{"compound": "CaHg3Ti4O12", "space_group": "#146", "method": "r2SCANh", "remark": "without LO-TO splitting", "ω_max(Γ) [cm^-1]": 769}
{"compound": "Ag2HgSiTe2Se2", "space_group": "#5", "method": "r2SCAN+rVV10", "remark": "without LO-TO splitting", "ω_max(Γ) [cm^-1]": 413}
{"compound": "PbGeTe2", "space_group": "#160", "method": "r2SCAN+rVV10", "remark": "without LO-TO splitting", "ω_max(Γ) [cm^-1]": 160}
{"compound": "MgSbSe2Cl", "space_group": "P21/m", "method": "HSE06+D3", "remark": "without LO-TO splitting", "ω_max(Γ) [cm^-1]": 324}
{"compound": "La4O4(O2)3", "space_group": "#12", "method": "r2SCAN+rVV10", "remark": "without LO-TO splitting", "ω_max(Γ) [cm^-1]": 1164}
{"compound": "Si2(CN2)N2", "space_group": "#41", "method": "r2SCAN", "remark": "without LO-TO splitting", "ω_max(Γ) [cm^-1]": 2334}
{"compound": "FeV3O8", "space_group": "#1", "method": "r2SCAN+U", "remark": "without LO-TO splitting", "ω_max(Γ) [cm^-1]": 806}
{"compound": "Gd9Ti6TaO28", "space_group": "#1", "method": "r2SCAN", "remark": "without LO-TO splitting", "ω_max(Γ) [cm^-1]": 853}
{"compound": "Li2CuTiO4", "space_group": "C2/m", "method": "r2SCAN+U", "remark": "without LO-TO splitting", "ω_max(Γ) [cm^-1]": 643}
{"compound": "K2HoF5", "space_group": "#62", "method": "r2SCAN0", "remark": "without LO-TO splitting", "ω_max(Γ) [cm^-1]": 468}
{"compound": "Ca2Sn3O8", "space_group": "R-3m", "method": "r2SCAN", "remark": "without LO-TO splitting", "ω_max(Γ) [cm^-1]": 617}
{"compound": "NbMn2P12", "space_group": "#15", "method": "r2SCAN+U", "remark": "without LO-TO splitting", "ω_max(Γ) [cm^-1]": 495}
{"compound": "TeSe2", "space_group": "R-3m", "method": "HSE06+D3", "remark": "without LO-TO splitting", "ω_max(Γ) [cm^-1]": 240}
{"compound": "NaGaTe2", "space_group": "#36", "method": "r2SCAN", "remark": "without LO-TO splitting", "ω_max(Γ) [cm^-1]": 231}
{"compound": "Li7I8", "space_group": "#8", "method": "r2SCAN+D4", "remark": "without LO-TO splitting", "ω_max(Γ) [cm^-1]": 406}
{"compound": "rhodium orthovanadate", "space_group": "#109", "method": "r2SCAN+U", "remark": "without LO-TO splitting", "ω_max(Γ) [cm^-1]": 802}